Computed values

transition-state theory on optB88-vdW//r2SCAN+rVV10 gives the reaction Ru(PhEt)(Et-chd) → Ru(PhEt)* + Et-chd (Ru(PhEt)(Et-chd) = (1-ethyl-1,4-cyclohexadiene)(ethylbenzene)ruthenium) at a full inhibitor layer of acetic acid (bound by AcOH + OH* → C2H3O2* + H2O; 3.4 per nm²) on a-SiO2 slab with 4.1 surface OH per nm² (1.45 nm² surface unit cell, gas-phase pressure of 10 Pa) (remark: not checked against measurements; from a constrained structure, not a true saddle; one patch of a glass that a learned potential made; the constraint may raise the top; the slab has a lower form; the true top may be higher; with estimated vibrations) a log10 of the rate constant from the adsorbed state in s⁻¹ at 250 °C of -15.5.
transition-state theory on rev-vdW-DF2//r2SCAN+rVV10 gives the reaction [C5H7O2]* + Hf(MeCp)2Me2 → Me* + [C5H7O2]Hf(MeCp)2Me (Hf(MeCp)2Me2 = dimethylbis(methylcyclopentadienyl)hafnium) at a full inhibitor layer of acetylacetone (enol) (bound by Hacac + NH2* → C5H7O2* + NH3; 3.4 per nm²), less one molecule per cell, on a-Si3N4 surface bearing 4.3 NH2 groups and 4.3 NH groups per nm² (1.16 nm² surface unit cell, gas-phase pressure of 10 Pa) (remark: not checked against measurements; from a constrained structure, not a true saddle; its edge-sharing tetrahedra may be unusually reactive; one patch of a glass that a learned potential made; the slab has a lower form; with estimated vibrations) a log10 of the rate constant from the adsorbed state in s⁻¹ at 250 °C of -28.1.
transition-state theory on optB88-vdW//r2SCAN+rVV10 gives the reaction O-H* + Mo(PhEt)2 → O-Mo(PhEt)(PhEt·H)* (Mo(PhEt)2 = bis(ethylbenzene)molybdenum) at a full inhibitor layer of butylphosphonic acid (bound by BuPO3H2 + OH* → PC4H10O3* + H2O; 5.4 per nm²) on amorphous Al2O3 with 7.2 OH per nm² (1.11 nm² cell, gas at 10 Pa) (remark: not checked against measurements; a surface atom is drawn up, over an unknown barrier; crowded by its periodic images; from a constrained structure, not a true saddle; one patch of a glass that a learned potential made; the reference layer relaxed to a lower form; the slab has a lower form; with estimated vibrations) a log10 of the rate constant from the adsorbed state in s⁻¹ at 250 °C of -149.0.
transition-state theory on rev-vdW-DF2//r2SCAN+rVV10 predicts that the reaction HfCp2Cl2 → Hf(C5H5)2Cl* + Cl* (HfCp2Cl2 = dichlorobis(cyclopentadienyl)hafnium) at a full inhibitor layer of butanethiol (bound by BuSH → C4H9S* + ½ H2; 5.7 per nm²), less one molecule per cell, on bare Ru(0001) (1.57 nm² cell, gas at 10 Pa) (remark: not checked against measurements; its electronic state is in doubt; with estimated vibrations) has a log10 of the rate constant from the adsorbed state in s⁻¹ at 250 °C of -12.1.
transition-state theory on rev-vdW-DF2//r2SCAN+rVV10 predicts that the reaction Hf(NMe2)4 → Hf(NMe2)3* + NMe2* (Hf(NMe2)4 = tetrakis(dimethylamido)hafnium) at a full inhibitor layer of pyrrole (bound by pyrrole → C4H4N* + ½ H2; 4.7 per nm²) on bare W(110) (1.48 nm² cell, gas at 10 Pa) (remark: not checked against measurements; from a constrained structure, not a true saddle; with estimated vibrations) has a log10 of the rate constant from the adsorbed state in s⁻¹ at 250 °C of -38.6.